First-principles data

Compound, System, Theory, Remark, "Change in formation energy at a hydrostatic volume change of -1.5% (charge +1, Fermi level at the valence band top) [meV]", "Change in formation energy at a hydrostatic volume change of +1.5% (charge +1, Fermi level at the valence band top) [meV]", "Change in formation energy at -2% biaxial strain in the (001) plane (charge +1, Fermi level at the valence band top) [meV]", "Change in formation energy at +2% biaxial strain in the (001) plane (charge +1, Fermi level at the valence band top) [meV]", "Change in formation energy at -1% strain under uniaxial stress along [100] in the most favourable orientation (charge +1, Fermi level at the valence band top) [meV]", "Change in formation energy at +1% strain under uniaxial stress along [100] in the most favourable orientation (charge +1, Fermi level at the valence band top) [meV]"
aluminium nitride, "Ge-Mg pair (Ge_Al–Mg_Al), most stable geometry for each charge state", HSE06, not checked against measurements, 116, -114, 140, -133, 19, -24